Calculations on two CsCl-type IrAl(110) crystals separated by 7 atomic planes of rock-salt TaN(111) with N termination (layers given from bottom to top, coincidence supercell of 8:12:8 surface cells, strain ≤ 3.2%, close-packed directions rotated by 7° then 7° from one crystal to the next) with PBEsol + Landauer transport (remark: the same calculation in r2SCAN missed its lab check on sharp joins of pure metals; an idealized interface; a form of nearly equal energy has another resistance; a layer is distorted or partly rebuilt; this functional has a lower form; tunneling, so only an order of magnitude) yield a specific resistance of 351 fΩ m², a mean electron reflection probability of 99.1 % and a Landauer conductance per area of 0.002824 ×10¹⁵ S/m².